First-principles data

compound & symmetry & case & method & remark & result \\
\hline
low-k organosilicate glass (SiCOH) with a 2:3 CH3:Si ratio (Si$_{27}$C$_{18}$O$_{45}$H$_{54}$ supercell) & - & reaction Si-CH3 + HBr → Si-Br + CH4 of one molecule with one Si-CH3 bond, attack at the Si of one SiO3C1 unit, 1.84 Å bond taken as typical, leaving C attached to 3 H and 1 Si at 110°, 112° and 112° to this bond & r2SCAN+rVV10 & not checked against measurements; the glass is a bond-switching model & reactant complex energy with respect to the isolated molecule and the empty glass -0.39 eV \\
low-density a-InGaZnO$_{4}$ (ρ = 5.53 g/cm³) & - & In atom (bonded to 6 O at 2.11 to 2.30 Å), sample 2, generated by quenching, no defect introduced & HSE06 on r2SCAN geometries & such values missed their lab check, which had only other elements; a learned potential made the glass & ¹¹⁵In quadrupolar coupling constant C_Q -133 MHz \\
(110)-oriented SrTiO$_{3}$/BaTiO$_{3}$ perovskite superlattice & - & 1 and 3 cation planes in turn, stress-free, space group Pm, pseudocubic axes a ≤ b & DFT (LDA) & not checked against measurements; omits the quantum motion that keeps real SrTiO3 non-polar & average polar shift of Ti in the a direction 0.070 Å; average polar shift of Ti in the b direction 0.070 Å; mean polar displacement Δ_Ti along c 0.051 Å \\
bare copper(111) & - & MoF6 adsorbed, 0.88 nm² surface unit cell & transition-state theory on r2SCAN+rVV10 & - & Arrhenius desorption activation energy of the intact molecule at 250 °C 1.46 eV; base-10 logarithm of the Arrhenius A factor for non-dissociative desorption in s⁻¹ at 250 °C 15.4; 150 °C rate constant for desorption as the intact molecule, as log10(k/s⁻¹) -2.0; 250 °C rate constant for desorption as the intact molecule, as log10(k/s⁻¹) 1.4; 350 °C rate constant for desorption as the intact molecule, as log10(k/s⁻¹) 3.6; 450 °C rate constant for desorption as the intact molecule, as log10(k/s⁻¹) 5.2 \\
Mo(cyclo[CCHCHCHCH])Cp adsorbed on Mo(111) & - & - & rev-vdW-DF2 & this method missed its lab check & energy of formation from Mo(s), CH$_{4}$(g) and H$_{2}$(g) 7.93 eV \\
C-doped Σ9 (221)[1$\bar{1}$0] symmetric tilt grain boundary of fcc Rh & - & most favorable segregation site, 1 solute per 0.87 nm² & DFT (r2SCAN) & - & shortest C–Rh interatomic distance involving the solute 1.97 Å; Q$_{Bader}$(C solute) -0.51 e; Voronoi volume V$_{V}$ of solute C 10.3 Å3 \\
Mo-rich antiphase boundary on (0 0 1) with displacement vector 1/3[0 0 -1] in C11b MoSi2 & - & - & r2SCAN + Landauer transport & this method missed its lab check on pure metals' clean boundaries; sensitive to the cell, as the crystal has few channels & AR 16.4 fΩ m²; average probability of electron reflection 66.3 %; areal Landauer conductance 0.04030 ×10¹⁵ S/m² \\
the gas-phase dissociation BH2 → BH + H & - & - & CCSD(T)//ωB97X-D3(BJ) & not checked against measurements & BDE at 0 K 3.39 eV \\
bare cobalt(0001) & - & reaction CoCp2 → C10H9Co* + H* (by C-H scission; CoCp2 = bis(cyclopentadienyl)cobalt) at a full inhibitor layer of (dimethylamino)trimethylsilane (bound by SiMe3(NMe2) → SiC5H14N* + ½ H2; 2.0 per nm²), 1.47 nm² surface unit cell & optB88-vdW//r2SCAN+rVV10 & not checked against measurements; its electronic state is in doubt; the inhibitors move aside, over an unknown barrier & E$_{a}$ from the adsorbed state 0.45 eV; adsorbed-product state energy with respect to the isolated reactants -1.03 eV \\
Pca21-phase ZrO$_{2}$ doped with 3.12% Al and 3.12% Sc (cation-site basis) and containing 1.56% compensating O vacancies (O-site basis) & - & zero external stress, single Zr$_{30}$AlScO$_{63}$ SQS cell, concerted ferroelectric switching via tetragonal geometry & HSE06 on r2SCAN+rVV10 geometries & - & calculated band-gap energy (at the transition state) 5.09 eV \\
free-standing single layer of 1T-ZrS$_{2}$ with one adsorbed oxygen atom & - & - & hybrid DFT (HSE06) & the defect holds the carrier little better than the perfect sheet does; the same atoms are lower as another defect; an unsure charge correction; a charge is only barely stable; such values missed their lab check & (1+/2+) double donor level above the valence band 0.10 eV; (1+/2+) double donor level below the conduction band 1.95 eV; ε(+2/+1) vs. vacuum -7.01 eV \\
aqueous cleavage of the Si-O bond of SiF2-O in the ring SiF2O(SiH2O)2 (a cluster model of strained SiO2) by acid hydrolysis with H3O⁺ & - & plus 3 explicit H2O, etchant conc. 1 M, proceeding associatively & ωB97M-V/SMD//B3LYP-D4 & this method missed its lab check; probably too high, as the hydronium must stay beside the bond & ΔG‡(25 °C, largest rise from reactants or any earlier minimum) 78.6 kJ/mol; log10 of the Eyring rate constant per bond (s⁻¹) at 25 °C and 1 M etchant -1.0; per-bond log_10(k$_{TST}$/L mol⁻¹ s⁻¹) at 25 °C in the dilute limit -1.0 \\
gas-phase reaction Ni(EtCp)2 → NiH(EtCp) + cyclo[C(CHCH3)CHCHCHCH] & - & - & rev-vdW-DF2//PBE0-D3(BJ) & not checked against measurements & reaction enthalpy Δ$_{r}$H at T = 298 K 248.5 kJ/mol \\
single gas-phase pair of neutral Ru and Rh atoms & - & most stable electronic state found within the spin-unrestricted approach & scalar-relativistic LDA & unlike r2SCAN's & N↑ − N↓ at 0.6 Å separation 3; N↑ − N↓ at 1.8 Å separation 1 \\
the second transition state in the aqueous cleavage of the Si-N bond of Si(OH)3-N(SiH3)2 (a cluster model of silicon nitride) by H2PO4⁻ & - & 3 further explicit waters, etchant at 1 mol/L, associative path; at this point: H transfer & ωB97M-V/SMD//B3LYP-D4 & - & Si–N(leaving group) Wiberg bond index 0.55; partial charge on the central Si from IAO population analysis 1.82 e; leaving N atom charge (IAO) -1.24 e \\
Si-terminated bare CoSi$_{2}$(111) surface (outermost trilayer Si-Co-Si) & - & Cl atom (bonded to Si and Co of the surface) of reacted BCl3 (split into BCl2 (on Co and Si) and Cl (on Co and Si)), adsorption density 0.91 nm⁻² & r2SCAN ΔSCF on r2SCAN+rVV10 geometries & its lab check passed, but had no case like this; other products may be lower & BE(Cl 2p3/2) relative to the Fermi edge with single-line experimental calibration 198.77 eV \\
NbSi$_{2}$ & P6$_{2}$22, #180 & Cu replacing Si (Cu$_\text{Si}$) & DFT (r2SCAN) & - & point-defect relaxation volume from a 243-site supercell calculation 1.3 Å3; minimum interatomic distance between the defect atom and Si 2.50 Å; net atomic charge of the Cu defect atom from Bader analysis -0.30 e \\
single gas-phase pair of neutral Y and Bi atoms & - & most stable electronic state found, E = 0 for the dissociated atoms & scalar-relativistic ωB97M-V & not checked against measurements; lacks spin-orbit coupling, which matters here & interatomic potential at 1.8 Å 13.68 eV; interatomic potential at 2 Å 5.290 eV; interatomic potential at 2.2 Å 0.999 eV; interatomic potential at 2.4 Å -0.925 eV; interatomic potential at 2.6 Å -1.523 eV \\
α-quartz SiO$_{2}$ & P3$_{2}$21, #154 & Os replacing Si (Os$_\text{Si}$), total spin moment of 3 μB in the -1 charge state and 2 μB in the -2 charge state, with a metastable structure in the -2 charge state & r2SCAN + one-dimensional multiphonon theory with HSE06 coupling & the carrier changes its orbital on the way; the repulsion is overstated; depends on where the coupling is taken; such values missed their lab check badly, and real capture can be far faster & direct multiphonon electron capture cross-section at 300 K, charge state -1 5.7e-24 cm² \\
bixbyite Sc$_{2}$O$_{3}$ & - & N replacing O adjacent to an O monovacancy (N$_\text{O}$–V$_\text{O}$), charge +1, atom: N with 4 Sc at 1.99 to 2.29 Å, part of the defect & HSE06 ΔSCF on r2SCAN geometries & such values missed their lab check & N 1s core-level shift with respect to N_O in the -1 charge state 0.85 eV \\
dissociation of GeF$_{3}$(NH$_{2}$) into GeF$_{2}$(NH$_{2}$) and F in the gas phase & - & - & CCSD(T)//ωB97X-D3(BJ) & not checked against measurements & BDE at 0 K 5.51 eV \\
CN on the Sc/Si-terminated ScSi(010) surface (c < a < b setting) & - & - & optB88-vdW//rev-vdW-DF2 & the same calculation in rev-vdW-DF2 missed its lab check; the program warned about an electronic state & E$_{f}$ [CH$_{4}$(g)/NH$_{3}$(g)/H$_{2}$(g) reference] 1.00 eV \\
Ru & Fm$\bar{3}$m, #225 & under uniaxial tension along [100], all other stress components relaxed & DFT (r2SCAN) & past the first instability in r2SCAN & dilatation at 7.5% applied strain in tension 3.1 %; dilatation at 10% applied strain in tension 4.3 %; dilatation at 12.5% applied strain in tension 5.6 %; dilatation at 15% applied strain in tension 7.1 %; dilatation at 17.5% applied strain in tension 8.3 %; dilatation at 20% applied strain in tension 9.6 % \\
gaseous IrCp(NCMe) & - & name: (acetonitrile)(cyclopentadienyl)iridium & binary-encounter-Bethe (BEB) theory on Hartree-Fock orbitals with an ωB97M-V threshold & not checked against measurements; Hartree-Fock's electronic state may differ from DFT's & k$_{iz}$ (Maxwellian, T$_{e}$ = 2 eV) 3.2e-15 m³/s; k$_{iz}$ (Maxwellian, T$_{e}$ = 3 eV) 1.3e-14 m³/s; k$_{iz}$ (Maxwellian, T$_{e}$ = 5 eV) 5.5e-14 m³/s; k$_{iz}$ (Maxwellian, T$_{e}$ = 10 eV) 2.1e-13 m³/s \\
amorphous Al2O3 with 7.2 OH per nm² & - & bis(cyclopentadienyl)cobalt adsorbed, 1.11 nm² cell & optB88-vdW//r2SCAN+rVV10 & not checked against measurements; one patch of a glass that a learned potential made; the slab has a lower form & non-dissociative adsorption energy (negative if bound) -1.02 eV \\
amorphous Ga-Zn oxide (Ga:Zn = 1:1) & - & O atom (bonded to 3 Ga; 2.33 Å from the defect) at interstitial H (charge +1; as a hydroxyl; nearest metals Ga at 2.4 Å, Ga at 2.4 Å, Ga at 2.9 Å, Ga at 3.1 Å and Ga at 3.7 Å) & LAK on r2SCAN geometries & such values missed their lab check; a learned potential made the glass & ¹⁷O quadrupolar coupling constant C_Q 4.61 MHz \\
ninth transition state in the aqueous cleavage of the Si-N bond of Si(NH2)3-NHSi(CH3)3 (a cluster model of SiCN) by H3PO4 & - & 3 further explicit waters, etchant at 1 mol/L, associative path; at this point: Si-N breaks & ωB97M-V/SMD//B3LYP-D4 & - & Si–N(leaving group) Wiberg bond index 0.07; partial charge on the central Si from IAO population analysis 1.78 e; leaving N atom charge (IAO) -1.01 e \\
F (interstitial) at the (111) Al$_{3}$Sc // (0001) Ru coincidence interface & - & solute coverage 1 atom per 0.87 nm², 3:13 coincidence cell, 16.1° rotation, Ru strained 2.7% and 2.7% & DFT (r2SCAN) & not checked against measurements; an idealized interface, with no sites tried inside the Ru; the conductor would break within itself first & free-surface segregation energy from an interstitial site in bulk Al3Sc (negative if bound) (solute on the Ru fracture surface) -1.24 eV \\
surface-bound Pt(CH$_{3}$)$_{3}$ on PtSi (011) in the b < a < c axis setting, Si-terminated & - & - & rev-vdW-DF2 & some starts fell apart, so it may be short-lived & d$_{min}$(Pt–Si), adsorbate Pt to surface Si 2.38 Å; shortest Pt_ads–Pt_surf distance 2.90 Å; longest Pt–C bond in the adsorbed species 2.18 Å \\
one Mo atom on free-standing 1H-MoS$_{2}$ single layer with one column of S (upper and lower) substituted by O & - & - & HSE06+rVV10 on r2SCAN+rVV10 geometries & not checked against measurements; a trap on the path costs more to leave; assumes that the spin changes freely & ΔE‡ for passage through the sheet, relative to the landing site 2.12 eV \\
SiO$_{2}$/Si$_{3}$N$_{4}$ stack & - & Si atom (bonded to 2 O at 1.61 to 1.65 Å and 2 N at 1.71 to 1.73 Å; 0.8 Å into the amorphous SiO2 from the interface) in a stack & HSE06 ΔSCF & atoms' shifts narrowly missed their lab check; one small model of the interface; the frozen core made Si's shifts 12% too large in test molecules; includes this model's interface dipole & Si 2p chemical shift from the average binding energy in the bulk-like region of the amorphous Si$_{3}$N$_{4}$ 0.95 eV \\
the gas-phase ion-pair formation e⁻ + AlH(NCO) → AlH⁺ + NCO⁻ + e⁻ & - & - & PBE0-D3(BJ)//ωB97X-D3(BJ) & not checked against measurements & thermodynamic threshold energy at 0 K 8.63 eV \\